DFT results

Calculations on Mg4 Pd15 Te1 in P4/mmm, #123 with r2SCAN yield an electronic density of states at the Fermi level N(EF) of 0.82 per eV per atom.
Calculations on Ca1 La4 Sb5 in Immm, #71 with r²SCAN+rVV10 yield an electronic density of states at the Fermi level N(EF) of 0.49 per eV per atom.
Calculations on Am2 Cu1 Rb1 S4 in Cmcm, #63 with r2SCAN yield an electronic density of states at the Fermi level N(EF) of 0.61 per eV per atom.
Calculations on Co3 Ga9 Y2 in Cmcm, #63 with r2SCAN yield an electronic density of states at the Fermi level N(EF) of 0.35 per eV per atom.
Calculations on Pt2 Sr1 Y1 in Pmn21, #31 with r2SCAN yield an electronic density of states at the Fermi level N(EF) of 0.37 per eV per atom.
Calculations on Ge1 V7 in I4/mmm, #139 with r2SCAN yield an electronic density of states at the Fermi level N(EF) of 0.89 per eV per atom.
With r2SCAN, we obtain for Zr2Fe3Rh in P63/mmc an electronic density of states at the Fermi level N(EF) of 0.76 per eV per atom.
Calculations on Y2AuGa3 in Fmmm with r2SCAN yield an electronic density of states at the Fermi level N(EF) of 0.44 per eV per atom.